Simulation summary

GGA-PBEsol predicts that Sc2LiGa3 (P3m1) (remark: without LO-TO splitting) has a highest zone-center phonon of 492 cm⁻¹.
HSE predicts that hexagonal HfNiGe (No. 186) has a formation energy of -0.8 eV per atom.